compound & space group & case & theory & remark & result \\
\hline
WMoTiC3 & P-6 & - & PET-OMat-S (machine-learned potential) & without LO-TO splitting & ω_max(Γ) 645 cm^-1 \\
intermetallic NbTaCo & Imma & cell parameters taken from NbTaV & DFT (PBEsol) & - & net magnetic moment μ 0.12 μB/atom \\
gallium aluminum nitride (GaAlN₂) & P4/nmm & pressurized to 2.5 GPa & hybrid DFT (HSE06) & - & computed energy band gap 3.47 eV \\
TlCdRhBr6 & P312 & - & DFT (r2SCAN) & - & ΔE_f -0.92 eV per atom \\
intermetallic ZrNb₂Mo & Cmmm & - & DFT (PBEsol) & - & electronic density of states near the Fermi level (within about 0.4 eV) 1.162 states/eV per atom; maximum zone-centre vibrational frequency of the computational cell 237.3 cm^-1 \\
Hf3STe3Se2 & P1 & - & r2SCAN+D3(BJ) & without LO-TO splitting & ω_max(Γ) 281 cm^-1 \\
BaAu2AgZn2 & C2/m & - & PET-OMat-S (machine-learned potential) & - & maximum zone-centre vibrational frequency of the computational cell 163.4 cm^-1 \\
PbSiP2 & I-42d & - & HISS & - & computed energy band gap 0.31 eV \\